Simulation summary

Calculations on La2MnN3 (#71) with r2SCAN meta-GGA yield an electron density-of-states effective mass of 1.9 m_e, a conduction band effective density of states Nc at 300 K of 6.8e+19 cm^-3, an energy distance to the next-lowest conduction band with the same spin orientation of 0.59 eV, a hole eff. mass of 1.4 m_e, a hole DOS mass mdh of 3.7 m_e and an effective density of states in the valence band at 300 K of 1.8e+20 cm^-3.

With r2SCAN+U, we obtain for RaCoTeO6 (C2) an electron density-of-states effective mass of 9.9 m_e, a conduction band effective density of states Nc at 300 K of 7.8e+20 cm^-3, an energy distance to the next-lowest conduction band with the same spin orientation of 0.05 eV, a hole eff. mass of 8.8 m_e, a hole DOS mass mdh of 7.9 m_e and an effective density of states in the valence band at 300 K of 5.6e+20 cm^-3.

Calculations on corundum-type Mg4Ta2O9 with r2SCAN meta-GGA yield an electron density-of-states effective mass of 1.4 m_e, a conduction band effective density of states Nc at 300 K of 4.1e+19 cm^-3, an energy separation to the next conduction band of 0.22 eV, a hole eff. mass of 3.4 m_e, a hole DOS mass mdh of 7.8 m_e and an effective density of states in the valence band at 300 K of 5.4e+20 cm^-3.

Calculations on Na2SrZrCl8 (#10) with r2SCAN+rVV10 yield an electron density-of-states effective mass of 9.5 m_e, a conduction band effective density of states Nc at 300 K of 7.3e+20 cm^-3, an energy separation to the next conduction band of 0.06 eV, a hole eff. mass of 2.4 m_e, a hole DOS mass mdh of 6.1 m_e and an effective density of states in the valence band at 300 K of 3.8e+20 cm^-3.

Calculations on K3Bi2PaO9 (#164) with r2SCAN meta-GGA yield an electron density-of-states effective mass of 0.30 m_e, a conduction band effective density of states Nc at 300 K of 4.2e+18 cm^-3, an energy separation to the next conduction band of 3.24 eV, a hole eff. mass of 3.2 m_e, a hole DOS mass mdh of 8.3 m_e and an effective density of states in the valence band at 300 K of 6e+20 cm^-3.

Calculations on Ca2LuSbO6 (#12) with r2SCAN meta-GGA yield an electron density-of-states effective mass of 0.43 m_e, a conduction band effective density of states Nc at 300 K of 7.1e+18 cm^-3, an energy separation to the next conduction band of 1.49 eV, a hole eff. mass of 2.3 m_e, a hole DOS mass mdh of 2.9 m_e and an effective density of states in the valence band at 300 K of 1.2e+20 cm^-3.

With r2SCAN+rVV10, we obtain for anti-bixbyite Mg3Sb2 an electron density-of-states effective mass of 0.52 m_e, a conduction band effective density of states Nc at 300 K of 9.4e+18 cm^-3, an energy separation to the next conduction band of 0.00 eV, a hole eff. mass of 0.74 m_e, a hole DOS mass mdh of 2.5 m_e and an effective density of states in the valence band at 300 K of 9.9e+19 cm^-3. As measured, Mg3Sb2 (P-3m1) has a hole mass of 0.57 m_e (approximate).

With r2SCAN+U+rVV10, we obtain for Rb3Mn2PdCl9 (#164) an electron density-of-states effective mass of 2.4 m_e, a conduction band effective density of states Nc at 300 K of 9.5e+19 cm^-3, an energy distance to the next-lowest conduction band with the same spin orientation of 0.65 eV, a hole eff. mass of 7.6 m_e, a hole DOS mass mdh of 12 m_e and an effective density of states in the valence band at 300 K of 1.1e+21 cm^-3.

Calculations on NbV2O6 (P1) with r2SCAN+U yield an electron density-of-states effective mass of 5.6 m_e, a conduction band effective density of states Nc at 300 K of 3.3e+20 cm^-3, an energy distance to the next-lowest conduction band with the same spin orientation of 0.14 eV, a hole eff. mass of 23 m_e, a hole DOS mass mdh of 23 m_e and an effective density of states in the valence band at 300 K of 2.8e+21 cm^-3.

Calculations on BaSi2O4(OH)2·2H2O (P21/c) with r2SCAN meta-GGA yield an electron density-of-states effective mass of 0.47 m_e, a conduction band effective density of states Nc at 300 K of 8.1e+18 cm^-3, an energy separation to the next conduction band of 1.30 eV, a hole eff. mass of 12 m_e, a hole DOS mass mdh of 11 m_e and an effective density of states in the valence band at 300 K of 9.7e+20 cm^-3.

Calculations on fluorite-type RaF2 with r2SCAN meta-GGA yield an electron density-of-states effective mass of 0.43 m_e, a conduction band effective density of states Nc at 300 K of 7.1e+18 cm^-3, an energy separation to the next conduction band of 3.73 eV, a hole eff. mass of 4.9 m_e, a hole DOS mass mdh of 25 m_e and an effective density of states in the valence band at 300 K of 3.1e+21 cm^-3.

Calculations on ordered Sr2FeW0.2Mo0.8O6 (#2) with r2SCAN+U yield an electron density-of-states effective mass of 3.6 m_e, a conduction band effective density of states Nc at 300 K of 1.7e+20 cm^-3, an energy distance to the next-lowest conduction band with the same spin orientation of 0.05 eV, a hole eff. mass of 4.4 m_e, a hole DOS mass mdh of 4.4 m_e and an effective density of states in the valence band at 300 K of 2.4e+20 cm^-3.

With r2SCAN+U, we obtain for PbMn(SeO4)2 (R32) an electron density-of-states effective mass of 0.42 m_e, a conduction band effective density of states Nc at 300 K of 6.8e+18 cm^-3, an energy distance to the next-lowest conduction band with the same spin orientation of 1.17 eV, a ΔE from CBM to opposite-spin CBM of 0.23 eV, a hole eff. mass of 4.7 m_e and a hole DOS mass mdh of 5.6 m_e.

Calculations on Rb2TlGa3F12 (#166) with r2SCAN meta-GGA yield an electron density-of-states effective mass of 2.9 m_e, a conduction band effective density of states Nc at 300 K of 1.3e+20 cm^-3, an energy separation to the next conduction band of 1.46 eV, a hole eff. mass of 7.9 m_e, a hole DOS mass mdh of 17 m_e and an effective density of states in the valence band at 300 K of 1.7e+21 cm^-3.

Calculations on Cs4CuAgAs2 (#12) with r2SCAN+rVV10 yield an electron density-of-states effective mass of 0.67 m_e, a conduction band effective density of states Nc at 300 K of 1.4e+19 cm^-3, an energy separation to the next conduction band of 0.87 eV, a hole eff. mass of 1.7 m_e, a hole DOS mass mdh of 1.6 m_e and an effective density of states in the valence band at 300 K of 5.3e+19 cm^-3.

Calculations on CmIrH6 (#166) with r2SCAN meta-GGA yield an electron density-of-states effective mass of 1.7 m_e, a conduction band effective density of states Nc at 300 K of 5.7e+19 cm^-3, an energy distance to the next-lowest conduction band with the same spin orientation of 0.30 eV, a hole eff. mass of 0.48 m_e, a hole DOS mass mdh of 0.58 m_e and an effective density of states in the valence band at 300 K of 1.1e+19 cm^-3.

Calculations on Li3ZrV2Se6 (#12) with r2SCAN meta-GGA yield an electron density-of-states effective mass of 14 m_e, a conduction band effective density of states Nc at 300 K of 1.3e+21 cm^-3, an energy distance to the next-lowest conduction band with the same spin orientation of 0.70 eV, a hole eff. mass of 2.4 m_e, a hole DOS mass mdh of 2.9 m_e and an effective density of states in the valence band at 300 K of 1.2e+20 cm^-3.

Calculations on Rb2IrCl2F4 (#12) with r2SCAN meta-GGA yield an electron density-of-states effective mass of 31 m_e, a conduction band effective density of states Nc at 300 K of 4.3e+21 cm^-3, an energy distance to the next-lowest conduction band with the same spin orientation of 1.73 eV, a hole eff. mass of 7.1 m_e, a hole DOS mass mdh of 7.1 m_e and an effective density of states in the valence band at 300 K of 4.7e+20 cm^-3.

Calculations on MgHPO3·6H2O (R3) with r2SCAN+rVV10 yield an electron density-of-states effective mass of 0.80 m_e, a conduction band effective density of states Nc at 300 K of 1.8e+19 cm^-3, an energy separation to the next conduction band of 2.32 eV, a hole DOS mass mdh of 18 m_e, an effective density of states in the valence band at 300 K of 1.9e+21 cm^-3 and an energy separation between the two highest valence bands of 0.36 eV.

With r2SCAN meta-GGA, we obtain for FrPbF5 (Imma) an electron density-of-states effective mass of 0.84 m_e, a conduction band effective density of states Nc at 300 K of 1.9e+19 cm^-3, an energy separation to the next conduction band of 1.44 eV, a hole eff. mass of 2.6 m_e, a hole DOS mass mdh of 2.4 m_e and an effective density of states in the valence band at 300 K of 9.2e+19 cm^-3.

Calculations on CaTeO4 (#60) with r2SCAN meta-GGA yield an electron density-of-states effective mass of 0.57 m_e, a conduction band effective density of states Nc at 300 K of 1.1e+19 cm^-3, an energy separation to the next conduction band of 0.57 eV, a hole eff. mass of 5.1 m_e, a hole DOS mass mdh of 6.0 m_e and an effective density of states in the valence band at 300 K of 3.7e+20 cm^-3.

Calculations on Cs3RhF7 (#127) with r2SCAN meta-GGA yield an electron density-of-states effective mass of 9.5 m_e, a conduction band effective density of states Nc at 300 K of 7.4e+20 cm^-3, an energy distance to the next-lowest conduction band with the same spin orientation of 0.00 eV, a ΔE from CBM to opposite-spin CBM of 2.42 eV, a hole DOS mass mdh of 17 m_e and an effective density of states in the valence band at 300 K of 1.7e+21 cm^-3.

With r2SCAN+rVV10, we obtain for chalcopyrite CdSiSb2 an electron density-of-states effective mass of 0.057 m_e, a conduction band effective density of states Nc at 300 K of 3.4e+17 cm^-3, an energy separation to the next conduction band of 0.38 eV, a hole eff. mass of 0.22 m_e, a hole DOS mass mdh of 0.24 m_e and an effective density of states in the valence band at 300 K of 3e+18 cm^-3.

Calculations on ordered Cs0.5K1.5AgSb (#6) with r2SCAN+rVV10 yield an electron density-of-states effective mass of 0.40 m_e, a conduction band effective density of states Nc at 300 K of 6.3e+18 cm^-3, an energy separation to the next conduction band of 0.49 eV, a hole eff. mass of 3.8 m_e, a hole DOS mass mdh of 9.6 m_e and an effective density of states in the valence band at 300 K of 7.5e+20 cm^-3.